{"compound": "ordered Ga0.5Al0.5P", "space_group": "No. 160", "system": "neutral missing Ga atom (VGa), vs. pure elements, 28 atoms/cell", "method": "LDA", "remark": "doubtful: it includes the strain energy of another functional's geometry", "formation enthalpy [eV]": 4.86}
{"compound": "InGa3Sb4", "space_group": "P-43m", "system": "Sn substituting for Ga, 1 in 12", "method": "PET-MAD-S 1.6 (machine-learned potential)", "substitution energy [eV]": 0.58}